## Fe3CoPd2 (P3m1)
PET-OMat-S (machine-learned potential) results
cell volume per atom: 13.0 Å³/atom

## Hg4Se3S (P-43m, #215)
PBEsol results
cell volume per atom: 28.1 Å³/atom